DFT results

- a free-standing (001) film of 6 cation layers cut from antipolar orthorhombic (Pbca) ZrO2, indexed on a 10.1 × 5.3 × 5.1 Å cell, bare: one-shot HSE06 on r2SCAN+rVV10 orbitals and geometries (remark: not checked against measurements; the k-mesh can miss a band edge) ionisation energy (mean of both faces) 7.73 eV, electron affinity (mean of both faces) 2.66 eV, computed band gap (counting any surface states) 5.08 eV
- a free-standing (111) film of 5 cation layers cut from cubic P-43m HfO2, with 2 × (O replaced by NH) on each face per 44 Å² cell: one-shot HSE06 on r2SCAN+rVV10 orbitals and geometries (remark: not checked against measurements; the film left that phase as it relaxed, and what it became depends on the search; sensitive to the arrangement of H; the k-mesh can miss a band edge) ionisation energy (face with the higher vacuum level) 6.73 eV, ionisation energy (face with the lower vacuum level) 4.80 eV, electron affinity (face with the higher vacuum level) 2.93 eV, electron affinity (face with the lower vacuum level) 1.00 eV, computed band gap (counting any surface states) 3.80 eV
- unsupported 6-cation-layer Hf0.5Zr0.5O2 (100) slab cleaved from the antipolar Pbca phase, indices based on a 10.0 × 5.2 × 5.1 Å unit cell, alternating Hf/Zr layers, 2 substitution(s) of 2 F for one O per 27 Å² on each side: one-shot HSE06 on r2SCAN+rVV10 orbitals and geometries (remark: not checked against measurements; the k-mesh can miss a band edge) ionisation energy (mean of both faces) 8.47 eV, electron affinity (mean of both faces) 2.90 eV, computed band gap (counting any surface states) 5.57 eV